NbV$_{2}$MoO$_{6}$ in No. 146, Ti$_{\mathrm{Nb}}$, on 1 of 4 sublattice sites | GGA-PBEsol (remark: doubtful) | cell parameter a 4.843 Å | unit-cell edge length c 15.10 Å | mean dopant–neighbour distance over the 6 closest atoms 2.002 Å | change in cell volume per atom -0.772 %
MgNi$_{2}$AgGe$_{2}$ in No. 31 | GGA-PBE | N(E) within ~0.4 eV of E$_{F}$ 0.407 states/eV per atom
LaSbTe in P4/nmm, (100) surface, 8.8 Å film | GGA-PBEsol | electron affinity χ 4.2 eV
BaCuGaP$_{2}$ in No. 119 | GGA-PBE (remark: doubtful) | N(E) within ~0.2 eV of E$_{F}$ 0.102 states/eV per atom
indium monoarsenide (InAs), Te$_{\mathrm{As}}$, on 1 of 16 sublattice sites | SevenNet-0 (machine-learned potential) | ΔE$_{sub}$ 0.0 eV
MgZnO$_{2}$ in No. 8, (11-20) biaxial strain, ε$_{∥}$ = +3% | HSE06@PBE | calculated largest spacing between adjacent energy levels near the Fermi level 3.325 eV | calculated electronic gap between occupied and empty levels 3.325 eV; vs observed: Mg0.5Zn0.5O (alloy): band gap = 4.5 eV (film, metastable solid solution)
Sr4Nb2TiPbO12 in P4/mmm | GGA-PBEsol | heat of formation -2.7 eV per atom
Au4Ag in Immm | PET-OMAD-S (machine-learned potential) | V/N 17 A^3/atom
CoSi2 in R-3m, Fe substituting for Co, under -2.25% of biaxial strain in the (111) plane, 1 in 8 | GGA-PBEsol | N(E) within ~0.4 eV of E$_{F}$ 0.400 states/eV per atom
CoPdNi in No. 156, (11-20) slab, thickness t = 6.5 Å | revPBE (remark: doubtful: it includes the strain energy of another functional's geometry) | γ$_{surf}$ 1.8 J/m^2
Hf2P2S in P-3m1, (10-11) surface, 6.2 Å film | GGA-PBE | electron affinity χ 3.3 eV
SnSi3O8 in P2 | MS2 (remark: doubtful: it includes the strain energy of another functional's geometry) | heat of formation -2.5 eV per atom
GeSi$_{5}$N$_{8}$ in No. 82, C$_{\mathrm{N}}$ (next to 1 Ge and 2 Si), on 1 of 16 sublattice sites | HSE06@PBE (remark: doubtful) | calculated largest spacing between adjacent energy levels near the Fermi level 2.274 eV
cubic barium difluoride in No. 225 | GGA-PBE | cell parameter a 6.269 Å; vs observed: a = 6.2 Å (cF12)
L12 MnNi3 in Pm-3m | RPBE | magnetic moment per atom 1.2 μ_B/atom; vs observed: saturation moment per atom = 1.02 μB (Cu3Au type (L1_2))
Cs$_{2}$Ga$_{2}$Br$_{3}$Cl$_{3}$ in No. 42 | GGA-PBEsol | cell parameter a 10.38 Å | unit cell dimension b 10.85 Å | unit-cell edge length c 10.65 Å | volumetric mass density 4.163 g cm⁻³ | average nearest-neighbour interatomic distance 2.750 Å | shortest nearest-neighbor distance 2.385 Å